Calculated properties

Compound, Method, Remark, out-of-plane high-frequency dielectric constant of the film
Im-3m Mo(110) covered by P31c Si3N4(10-10), r2SCAN+rVV10, this method missed its lab check, 4.07
Pnma YF3(111) on Fm-3m Rh(110), r2SCAN+rVV10, this method missed its lab check, 2.57
P42/mnm IrO2(100) covered by Pm-3m LaAlO3(110) (distorted by relaxation), r2SCAN+rVV10, this method missed its lab check, 4.46
Pnma SrRuO3(010) covered by P4mm BaTiO3(100) (distorted by relaxation), r2SCAN+rVV10, carriers leaked into the film; this method missed its lab check, 5.77
P63/mmc Co(10-10) covered by Pca21 ZrO2(210), r2SCAN+rVV10, this method missed its lab check, 5.00
Fm-3m Rh(111) covered by P42/mnm TiO2(101), r2SCAN+rVV10, this method missed its lab check, 7.46
P41212 TeO2(100) on Fm-3m Cu(111), r2SCAN+rVV10, this method missed its lab check, 5.03
1L-MoS2 covered by P41212 SiO2(101), r2SCAN+rVV10, this method missed its lab check, 2.25